Simulation summary

When Cl_Mo at the (114)[1-10] symmetric tilt grain boundary in C11b MoSi2 (X_Mo substitutional at the GB, distance to GB plane 1.6 Å, one X atom per 0.81 nm²) is calculated with r2SCAN (remark: not checked against measurements; the solute relaxes over 1 Å off that site), the segregation energy from a substitutional site in bulk MoSi2 (negative if bound) is -1.66 eV.